Calculated properties

- Cd5HgS6 (Pm), neutral Cd monovacancy (VCd) (site 3 of 5), 24-atom supercell: MS2 (remark: doubtful: the moment doesn't fit the electron count, so bands are partly filled on this k-mesh) total spin moment m_s of the cell 1.355 μB, highest spin moment of any atom 0.205 μB
- MgCdZn2O4 (Cm), Fe-on-Zn substitution (FeZn) (site 2 of 2), 1 in every 8 substituted: GGA-PBEsol (remark: doubtful: the moment doesn't fit the electron count, so bands are partly filled on this k-mesh) total spin moment m_s of the cell 4.544 μB, highest spin moment of any atom 3.773 μB
- γ-GaSe, neutral Ga antisite on the Se site (GaSe) (site 1 of 2), 52-atom supercell: r²SCAN+D4 total spin moment m_s of the cell 1 μB, highest spin moment of any atom 0.097 μB
- NaCl-type CsCl, Te-on-Cl substitution (TeCl), 1 in every 16 substituted: GGA-PBE total spin moment m_s of the cell 0.997 μB, highest spin moment of any atom 0.424 μB